First-principles data

We ran PET-MAD-S 1.6 (machine-learned potential) on L12 LaPd3 and found that its lowest ω_opt(Γ) (< 0 if imaginary) is 94.63 cm-1.